DFT results

| Compound | Symmetry | Case | Functional | Remark | Result |
|---|---|---|---|---|---|
| cubic CsBH$_{4}$ (cesium tetrahydroborate) | No. 216 | (001) surface plane, 14.4 Å film | hybrid DFT (HSE06) | - | ionisation energy 7.28 eV |
| orthorhombic Ba$_{2}$SiSe$_{4}$ | No. 40 | substitutional B on the Si site (B$_{\mathrm{Si}}$), 1 in 4 | DFT (r2SCAN) | - | unit cell dimension a 10.57 Å; lattice parameter b 11.04 Å; lattice parameter c 7.649 Å; ⟨d⟩ from the doped site to its 4 NNs 2.090 Å; change in cell volume per atom -1.325 % |
| monoclinic GaAl$_{3}$As$_{2}$P$_{2}$ | No. 6 | - | DFT (PBEsol) | - | Hill shear modulus 43.84 GPa; Hill Young's modulus E$_{H}$ 110.9 GPa; isotropic Poisson ratio (VRH) 0.265; Vickers hardness (empirical model) 6.619 GPa; longitudinal wave velocity of the polycrystalline aggregate 6.270 km s⁻¹; transverse elastic wave velocity in the polycrystal 3.545 km s⁻¹ |
| hexagonal Y-Pt-Ni compound YPt$_{2}$Ni$_{3}$ | No. 191 | - | r2SCAN+rVV10 | - | calculated VBM–CBM gap 0.00 eV |
| pyrite-type lithium superoxide | - | - | hybrid DFT (HSE06) | doubtful: it includes the strain energy of another functional's geometry | formation energy per atom -0.55 eV per atom |
| tetragonal gallium aluminum antimonide (Ga$_{5}$Al$_{2}$Sb$_{7}$) | No. 119 | - | AK13 | doubtful | ⟨ε$_{∞}$⟩ 12.61; n$_{∞}$ (orientational average) 3.550 |
| FeCoPtNi | I-4m2 | neutral Ni-on-Pt antisite, 32-atom cell, from the pure elements | DFT (r2SCAN) | - | ΔE$_{f}$ 0.64 eV |
| tetragonal Mn-Pd-Cu compound MnPd$_{4}$Cu$_{4}$ | No. 139 | (100) surface plane, 7.9 Å film | MACE-MPA-0 (machine-learned potential) | - | surface energy σ 1.60 J/m^2 |
| monoclinic rhodium manganese nickel selenide (RhMnNi$_{2}$Se$_{8}$) | No. 12 | - | r2SCAN+rVV10 | not the ground state | net spin moment 0.24 μ_B/atom |
| orthorhombic Cd$_{5}$Pb$_{3}$S$_{2}$Se$_{2}$Te$_{4}$ | No. 69 | - | DFT (r2SCAN) | - | density of states within about 0.4 eV of the Fermi energy 0.159 states/eV per atom |
| cubic V-Ir compound VIr$_{3}$ | No. 221 | substitutional Mg on the vanadium site (Mg$_{\mathrm{V}}$), 1 in 8 | SOGGA | - | substitution energy E$_{sub}$ 1.04 eV |
| tetragonal Y-V-Fe compound YV$_{4}$Fe$_{8}$ | No. 139 | neutral Fe vacancy (Vac$_{\mathrm{Fe}}$) (site 2 of 2), 26-atom cell | EV93 | doubtful | density of states within about 0.4 eV of the Fermi energy 1.056 states/eV per atom; spin polarization P close to the Fermi level -3.78 %; net spin magnetic moment per cell 15.99 Bohr magnetons; maximum site-projected spin moment 1.843 Bohr magnetons |
| Ba5RhAu2 | Pbam | - | PET-OMAD-S (machine-learned potential) | - | bulk modulus B 23 GPa |
| rhombohedral Ba-Pt-Al compound Ba$_{2}$Pt$_{2}$Al | No. 166 | - | DFT (PBEsol) | without LO-TO splitting | top zone-centre optical mode 300 cm-1 |
| orthorhombic francium rubidium bromide (Fr$_{4}$RbBr$_{5}$) | No. 71 | (010) surface plane, 7.3 Å film | hybrid DFT (HSE06) | - | ionisation energy 6.35 eV |
| tetragonal V-Ag compound V$_{3}$Ag$_{2}$ | No. 139 | (110) surface plane, 8.5 Å film | r2SCAN+SOC | - | E$_{vac}$ − E$_{F}$ 4.37 eV |
| TiNbSi4 | C2/m | - | MACE-MPA-0 (machine-learned potential) | - | Hill shear modulus 91.62 GPa; Hill Young's modulus E$_{H}$ 231.1 GPa; isotropic Poisson ratio (VRH) 0.261; longitudinal wave velocity of the polycrystalline aggregate 7.690 km s⁻¹; transverse elastic wave velocity in the polycrystal 4.374 km s⁻¹; Debye temperature from elastic wave velocities 591.9 K |
| KTaO3 | C2/m | neutral O vacancy (site 2 of 3), 30-atom cell, from the pure elements | MACE-MPA-0 (machine-learned potential) | - | ΔE$_{f}$ 6.60 eV |
| tetragonal tantalum germanide (Ta$_{2}$Ge) | No. 140 | - | optB86b-vdW | - | density of states within about 0.4 eV of the Fermi energy 0.612 states/eV per atom |
| monoclinic In$_{2}$GaP$_{2}$As | No. 8 | (010) surface plane, 10.2 Å film | PBEsol+D3(BJ) | doubtful: it includes the strain energy of another functional's geometry | surface energy σ 0.91 J/m^2 |
| Cs2CdGeTe4 | I-42m | - | r2SCAN+D3(BJ) | - | formation energy per atom -0.75 eV per atom |
| monoclinic La$_{3}$NPBi | No. 11 | neutral La vacancy (V$_{\mathrm{La}}$) (5-fold site), 24-atom cell, from the pure elements | hybrid DFT (HSE06) | doubtful: it includes the strain energy of another functional's geometry | ΔE$_{f}$ 5.61 eV |
| B2 NiMn | No. 221 | substitutional Bi on the Ni site (Bi$_{\mathrm{Ni}}$), 25% Bi | PBEsol+SOC | doubtful: the run may have ended in a false, metastable or unconverged electronic or spin state | density of states within about 0.4 eV of the Fermi energy 1.124 states/eV per atom; net spin magnetic moment per cell 14.33 Bohr magnetons; maximum site-projected spin moment 3.231 Bohr magnetons; largest magnitude of the atomic orbital moment μ$_{L}$ 0.043 Bohr magnetons |
| CoPtNi2 | I4/mmm | (100) surface, 9.0 Å film | optB88-vdW | - | density of states within about 0.2 eV of the Fermi energy 1.380 states/eV per atom; spin polarization P close to the Fermi level -73.84 %; maximum site-projected spin moment 1.921 Bohr magnetons |
| orthorhombic ordered CoGa$_{0.25}$Al$_{0.75}$ | No. 47 | - | DFT (r2SCAN) | - | density of states within about 0.4 eV of the Fermi energy 0.478 states/eV per atom |
| orthorhombic magnesium lanthanum iridium germanide (MgLa$_{2}$Ir$_{3}$Ge$_{4}$) | No. 21 | substitutional Sb on the Ge site (Sb$_{\mathrm{Ge}}$) (site 1 of 3), 1 in 12 | DFT (r2SCAN) | - | unit cell dimension a 6.157 Å; lattice parameter b 6.172 Å; lattice parameter c 10.38 Å; ⟨d⟩ from the doped site to its 4 NNs 2.586 Å; change in cell volume per atom 1.387 % |
| tetragonal titanium zinc antimonide (Ti$_{5}$ZnSb$_{2}$) | No. 140 | - | DFT (LDA) | doubtful: it includes the strain energy of another functional's geometry | formation energy per atom -0.48 eV per atom |
| tetragonal Hf-Zr-Al compound Hf$_{2}$ZrAl | No. 123 | - | DFT (PBEsol) | - | density of states within about 0.4 eV of the Fermi energy 0.781 states/eV per atom |
| BaSrCdAs2 | Cmc21 | (100) surface, 9.0 Å film | hybrid DFT (HSE06) | - | conduction band minimum below the vacuum level 2.80 eV |
| rhombohedral KClF$_{6}$ | No. 148 | - | DFT (PBEsol) | - | C$_{13}$ 8.54 GPa; C$_{33}$ 40.72 GPa; C$_{44}$ 6.79 GPa; isotropic Poisson ratio (VRH) 0.289; longitudinal wave velocity of the polycrystalline aggregate 3.058 km s⁻¹; transverse elastic wave velocity in the polycrystal 1.665 km s⁻¹ |
| hexagonal calcium zinc silicide (CaZnSi) | No. 194 | (11-20) surface plane, 8.4 Å film | DFT (r2SCAN) | - | mean nearest-neighbour distance 2.574 Å; vertical distance between the film's topmost and bottommost nuclei 6.391 Å; minimum atomic pair distance r$_{min}$ 2.315 Å |
| In3S4 | I41/amd | Cd substituting for In (6-fold site), 1 in 12 | r2SCAN+D3(BJ)-ATM | - | density of states within about 0.4 eV of the Fermi energy 0.271 states/eV per atom |